Computed values

| Compound | Space group | Case | Theory | Result |
|---|---|---|---|---|
| zincblende GeC | F-43m, #216 | - | TASK | calculated excess of the least direct gap over the band gap in TASK 1.85 eV |
| ZrS3 | P21/m | - | r2SCAN+D4 | volume 21 Å³/atom |
| GaVF6 | R-3 | - | r2SCAN+U | calculated least direct gap 1.93 eV |
| Zn$_4$SrGe$_2$ | Cmmm, #65 | (010) face | r2SCAN | work function 2.3 eV |